Calculated properties

Cs2Ag2ZrS3Se (#1)
functional: DFT (PBEsol)
a-axis lattice constant: 6.077 Å
b-axis length: 6.087 Å
cell parameter along the c axis: 7.584 Å
crystal density: 4.832 g/cm³
mean nearest-neighbor separation: 2.712 Å

Ir5Al4Ge (#123)
functional: DFT (PBEsol)
a-axis lattice constant: 2.935 Å
crystal density: 13.93 g/cm³
mean nearest-neighbor separation: 2.599 Å
d_min(Al–first shell): 2.581 Å
longest Al–neighbour distance in the first coordination sphere: 3.264 Å

ScInN2 (#129)
functional: hybrid DFT (HSE06)
a-axis lattice constant: 3.230 Å
cell parameter along the c axis: 9.134 Å
crystal density: 6.545 g/cm³
mean nearest-neighbor separation: 2.238 Å

SrPtGa3 (I4mm), at 5 GPa
functional: DFT (r2SCAN)
a-axis lattice constant: 4.258 Å
cell parameter along the c axis: 10.63 Å
mean nearest-neighbor separation: 2.634 Å
first-shell ⟨d⟩ at the Ga site: 2.570 Å

V3S2 (I4/mmm), at 1.5 GPa
functional: r2SCAN+D3(BJ)
a-axis lattice constant: 3.067 Å
cell parameter along the c axis: 14.85 Å
crystal density: 5.161 g/cm³
mean nearest-neighbor separation: 2.384 Å
d_min(S–first shell): 2.372 Å
longest S–neighbour distance in the first coordination sphere: 2.430 Å

InAl2NAs2 (#8), at 8 GPa
functional: DFT (r2SCAN)
a-axis lattice constant: 12.41 Å
b-axis length: 3.647 Å
cell parameter along the c axis: 5.162 Å
crystal density: 5.137 g/cm³
mean nearest-neighbor separation: 2.106 Å
d_min(N–first shell): 1.859 Å

SrCd2N2 (#164)
functional: DFT (r2SCAN)
a-axis lattice constant: 3.793 Å
cell parameter along the c axis: 6.627 Å
crystal density: 6.845 g/cm³
mean nearest-neighbor separation: 2.397 Å
average bond length from Sr to its 6 closest atoms: 2.726 Å

NaNdSe2 (#166)
functional: DFT (PBEsol)
a-axis lattice constant: 4.215 Å
cell parameter along the c axis: 20.48 Å
crystal density: 5.141 g/cm³
mean nearest-neighbor separation: 2.941 Å
observed: a = 4.25, c = 20.82 Å (α-NaFeO2 type, hexagonal axes)

chalcopyrite ZnGeP2 (#122)
functional: DFT (r2SCAN)
a-axis lattice constant: 5.447 Å
cell parameter along the c axis: 10.73 Å
crystal density: 4.172 g/cm³
mean nearest-neighbor separation: 2.340 Å
d_min(Zn–first shell): 2.360 Å
longest Zn–neighbour distance in the first coordination sphere: 2.360 Å
observed: a = 5.465, c = 10.771 Å (chalcopyrite), density = 4.12 g/cm³ (single crystal)

LiBiTe2 (#166)
functional: DFT (r2SCAN)
a-axis lattice constant: 4.395 Å
cell parameter along the c axis: 21.37 Å
crystal density: 6.563 g/cm³
mean nearest-neighbor separation: 3.078 Å

Mg2Al2S2Se3 (P-3m1), -3% uniaxial strain along [1-100]
functional: HSE06+D3
a-axis lattice constant: 3.728 Å
cell parameter along the c axis: 15.86 Å
crystal density: 3.443 g/cm³
mean nearest-neighbor separation: 2.354 Å
d_min(Al–first shell): 2.156 Å
longest Al–neighbour distance in the first coordination sphere: 2.156 Å

YScIn2N4 (#99), -2% isotropic strain within the (001) plane
functional: hybrid DFT (HSE06)
a-axis lattice constant: 3.259 Å
cell parameter along the c axis: 9.407 Å
crystal density: 6.971 g/cm³
mean nearest-neighbor separation: 2.273 Å
d_min(Y–first shell): 2.309 Å
longest Y–neighbour distance in the first coordination sphere: 2.420 Å

HgNO2 (#14), at 3 GPa
functional: r2SCAN+D3(BJ)
a-axis lattice constant: 3.489 Å
b-axis length: 10.47 Å
cell parameter along the c axis: 6.305 Å
crystal density: 7.343 g/cm³
mean nearest-neighbor separation: 1.497 Å
d_min(O–first shell): 1.223 Å

Ba2HfSe4 (#139)
functional: hybrid DFT (HSE06)
a-axis lattice constant: 5.149 Å
cell parameter along the c axis: 16.35 Å
crystal density: 5.892 g/cm³
mean nearest-neighbor separation: 2.778 Å

BaY2O4 (#227)
functional: hybrid DFT (HSE06)
a-axis lattice constant: 9.933 Å
crystal density: 5.139 g/cm³
mean nearest-neighbor separation: 2.327 Å
average bond length from Ba to its 4 closest atoms: 2.502 Å

NiAu3 (P4/mmm)
functional: DFT (PBEsol)
a-axis lattice constant: 2.891 Å
cell parameter along the c axis: 7.332 Å
crystal density: 17.60 g/cm³
mean nearest-neighbor separation: 2.683 Å